At the r2SCAN ΔSCF on r2SCAN+rVV10 geometries level, a surface Ge atom (bonded to 3 Ge, and to Cl of the adsorbate; 0.6 Å below the adsorbate-free surface's top heavy atom; one of 2 alike) beside the adsorbed product of the step ZrCl4 → ZrCl3* + Cl* on bare Ge(100), with buckled dimers (p(2×2)) (coverage 0.78 per nm²) (remark: its lab check passed, but had no case like this; a 3p hole stands in for the 3d one; the product may have lower forms) shows a Ge 3d5/2 core ionization energy (relative to the vacuum level of the surface with no adsorbate, calibrated using one experimental peak) of 34.23 eV, a XPS chemical shift of Ge 3d5/2 from the substrate component of 0.43 eV, an initial-state contribution to the Ge 3d5/2 core-level shift relative to the substrate peak of 0.34 eV and a final-state term of ΔEB(Ge 3d5/2) relative to the substrate peak of 0.09 eV.